shorted metal-ferroelectric-metal structure of Pca2_1 Hf0.5Zr0.5O2(001) with Ta-terminated TaC(111) as top and bottom electrodes, 8 cation planes thick, ordered alloy, rock-salt TaC strained to fit the film, abrupt single-domain model, polarization counted from cubic fluorite, polarized from bottom to top, with one O moved from the film's outermost layer into the electrode at the top interface, one per 79 Å², neutral cell by r2SCAN+rVV10 (remark: not checked against measurements; an electrode reconstructed; the defect may be spread over several sites) -> post-relaxation distance from the vacant lattice site to the closest Zr 2.12 angstrom, post-relaxation distance from the vacant lattice site to the closest Ta 2.26 angstrom, post-relaxation distance from the vacant lattice site to the closest O 2.16 angstrom, post-relaxation distance from the vacant lattice site to the closest Hf 1.98 angstrom, post-relaxation distance from the vacant lattice site to the closest C 2.66 angstrom, relaxed distance from the displaced O to its nearest Ta neighbor 2.10 angstrom